First-principles data

a-HfO2 (6.7 OH/nm²), reaction O-H* + HfCp(OMe)3 → O-Hf(OMe)3* + CpH (HfCp(OMe)3 = (cyclopentadienyl)trimethoxohafnium) at a full inhibitor layer of butanethiol (bound by BuSH + OH* → C4H9S* + H2O; 3.3 per nm²), 1.19 nm² cell, gas at 10 Pa
functional: transition-state theory on rev-vdW-DF2//r2SCAN+rVV10
remark: not checked against measurements; one patch of a glass that a learned potential made; with estimated vibrations
log10 of the net rate per site in s⁻¹, ignoring competing reactions (150 °C): -16.9
log10 of the net rate per site in s⁻¹, ignoring competing reactions (250 °C): -15.1
log10 of the net rate per site in s⁻¹, ignoring competing reactions (350 °C): -13.8

clean TiN (100) facet, bis(N,N'-diisopropylacetamidinato)manganese adsorbed on a full inhibitor layer of aniline (bound by aniline → C6H6N* + ½ H2; 4.5 per nm²), 1.78 nm² cell, gas at 10 Pa
functional: transition-state theory on rev-vdW-DF2//r2SCAN+rVV10
remark: not checked against measurements; with estimated vibrations
log10 of the equilibrium fractional coverage by the intact molecule, ignoring reactions (250 °C): -11.7

dehydrated a-SiO2 (1.4 free OH nm⁻², strained and exposed Si), bis(cyclopentadienyl)ruthenium adsorbed, 1.45 nm² cell
functional: r2SCAN+rVV10
remark: one patch of a glass that a learned potential made; the slab has a lower form
change in the cell's dipole moment on adsorption (positive if its positive end points outward): 0.45 e Å
zero-point correction to the adsorption energy: 0.04 eV
harmonic entropy of adsorption (250 °C, 1 bar): -160 J/(mol K)